Task: estimate the PBEsol result for hexagonal Hf3Cu4Si2 (hafnium copper silicide) [P-62m].
Answer: near-Fermi-level density of states (DOS, window half-width ≈ 0.2 eV) 0.327 states/eV per atom

Task: estimate the LDA+SOC result for the (101) surface plane of tetragonal Zr-Au compound ZrAu [P4/mmm] (film thickness 9.8 Å).
Answer: near-Fermi-level density of states (DOS, window half-width ≈ 0.2 eV) 1.216 states/eV per atom

Task: estimate the PBEsol result for the (110) surface of V8Ru [I4/mmm] (12.6 Å film).
Answer: near-Fermi-level density of states (DOS, window half-width ≈ 0.2 eV) 1.262 states/eV per atom

Q: What does PBEsol give for the (010) surface plane of orthorhombic Ta-Pd compound Ta5Pd [Cmmm] (film thickness 6.7 Å) (remark: doubtful)?
A: The near-Fermi-level density of states (DOS, window half-width ≈ 0.2 eV) is 1.278 states/eV per atom.

Task: estimate the r2SCAN-L result for the (100) surface plane of tetragonal CaRh2Ge2 (calcium rhodium germanide) [I4/mmm] (film thickness 8.2 Å).
Answer: near-Fermi-level density of states (DOS, window half-width ≈ 0.2 eV) 0.419 states/eV per atom

Task: estimate the r²SCAN result for the (110) surface plane of tetragonal HfZrTi2N4 (hafnium zirconium titanium nitride) [P4mm] (film thickness 6.6 Å).
Answer: near-Fermi-level density of states (DOS, window half-width ≈ 0.2 eV) 0.345 states/eV per atom

Task: estimate the r²SCAN result for hexagonal Zr4C2TeSe [P-6m2].
Answer: near-Fermi-level density of states (DOS, window half-width ≈ 0.2 eV) 0.216 states/eV per atom

Q: What does r²SCAN give for the (101) surface plane of tetragonal Ta-Cu compound TaCu [P4/nmm] (film thickness 10.4 Å)?
A: The near-Fermi-level density of states (DOS, window half-width ≈ 0.2 eV) is 0.770 states/eV per atom.

Q: What does r2SCAN+D3(BJ)-ATM give for the (11-20) surface plane of rhombohedral Mg-La-Sc-Pd compound MgLaSc2Pd4 [R-3m] (film thickness 9.1 Å)?
A: The near-Fermi-level density of states (DOS, window half-width ≈ 0.2 eV) is 0.622 states/eV per atom.

Q: What does HSE06 give for the (100) surface plane of tetragonal Y-Au-Al compound YAu2Al2 [I4/mmm] (film thickness 4.1 Å)?
A: The near-Fermi-level density of states (DOS, window half-width ≈ 0.2 eV) is 0.986 states/eV per atom.

Task: estimate the HSE03 result for a (100) film of Nb-Pt compound NbPt3 (ca. 9 Å thick, outermost platinum exchanged for gold).
Answer: near-Fermi-level density of states (DOS, window half-width ≈ 0.2 eV) 0.468 states/eV per atom

Q: What does r2SCAN+SOC give for orthorhombic Mo-Pd compound MoPd2 [Cmcm]?
A: The near-Fermi-level density of states (DOS, window half-width ≈ 0.2 eV) is 0.531 states/eV per atom.

Q: What does vdW-DF2 give for the (100) surface plane of tetragonal ordered Ta0.875Nb0.125 [I4/mmm] (film thickness 4.6 Å)?
A: The near-Fermi-level density of states (DOS, window half-width ≈ 0.2 eV) is 1.427 states/eV per atom.

Task: estimate the r²SCAN result for the (100) surface of Np2Pt2In [P4/mbm] (7.6 Å film) (remark: not the ground state).
Answer: near-Fermi-level density of states (DOS, window half-width ≈ 0.2 eV) 0.720 states/eV per atom, spin polarisation in the vicinity of the Fermi level 43.50 % and maximum spin magnetic moment on a single atom 4.038 Bohr magnetons

Q: What does r2SCAN+rVV10 give for the (101) surface plane of tetragonal Pt-Ni-Al compound Pt2Ni3Al5 [P4/mmm] (film thickness 5.8 Å) (remark: doubtful)?
A: The near-Fermi-level density of states (DOS, window half-width ≈ 0.2 eV) is 0.517 states/eV per atom.

Task: estimate the r²SCAN result for the (101) surface plane of tetragonal Mn-Ir-Al compound MnIr2Al3 [P4/mmm] (film thickness 11.2 Å).
Answer: near-Fermi-level density of states (DOS, window half-width ≈ 0.2 eV) 0.349 states/eV per atom, spin polarisation in the vicinity of the Fermi level -24.54 % and maximum spin magnetic moment on a single atom 3.850 Bohr magnetons